DFT results

Crystal	System	Functional	Remark	Quadrupole coupling eQVzz/h of ⁷⁵As [MHz]	Field-gradient asymmetry η	Net spin on the atom (in its Voronoi cell) [electrons]	Net s spin on the atom (in its PAW sphere) [electrons]	Net p spin on the atom (in its PAW sphere) [electrons]	Net d spin on the atom (in its PAW sphere) [electrons]
cubic GaAs	tin–oxygen defect pair (Sn(Ga)–O(As)), charge +1, spin 1/2, about C3v symmetry, nucleus: As with 3 Ga at 2.46 to 2.47 Å and 1 Sn at 2.61 Å, 2.61 Å from the atom with the most spin, mean of 3 alike	HSE06	this charge is never the stable one	69.3	0.05	0.084	0.001	0.042	0.001